Calculated properties

According to r²SCAN+rVV10, the reaction RuCpEt(CO)2 → Ru(C5H5)(CO)2* + Et* (RuCpEt(CO)2 = dicarbonyl(cyclopentadienyl)(ethyl)ruthenium) at a full inhibitor layer of acetic acid (bound by AcOH → C2H3O2* + ½ H2; 5.6 per nm²), less one molecule per cell, on TiN(100) (clean surface) (cell footprint 1.78 nm²) has a q<sub>B</sub>(reacting Ti, TS) from Bader charge analysis of 1.99 e, a q<sub>B</sub>(reacting Ru, TS) from Bader charge analysis of 0.69 e and a q<sub>B</sub>(reacting C, TS) from Bader charge analysis of -0.20 e.
At the r²SCAN+rVV10 level, the reaction Ru(EtCp)2 → C14H17Ru* + H* (by C-H scission; Ru(EtCp)2 = bis(ethylcyclopentadienyl)ruthenium) at a full inhibitor layer of butanethiol (bound by BuSH → C4H9S* + H*; 2.5 per nm²), less one molecule per cell, on TiC(100) (clean surface) (cell footprint 1.21 nm²) (remark: an unconfirmed saddle) shows a q<sub>B</sub>(reacting Ti, TS) from Bader charge analysis of 1.75 e and a q<sub>B</sub>(reacting H, TS) from Bader charge analysis of -0.10 e.